Simulation summary

Compound  Symmetry  Case  Functional  Mean surface energy [J/m²]  Mean tensile surface stress averaged over directions [N/m]
Ba3LaB24(001)  No. 123  a half-occupied layer of Ba termination above B, 4 B, B, Ba, B, 4 B, B and Ba and, on the other side, a half-occupied layer of Ba termination above B, 4 B, B and La  DFT (r2SCAN)  2.48  1.1
ordered InSb0.5P0.5(001)  No. 115  a half-occupied layer of In termination above P and, on the other side, a half-occupied layer of In termination above Sb  r²SCAN+rVV10  0.82  0.2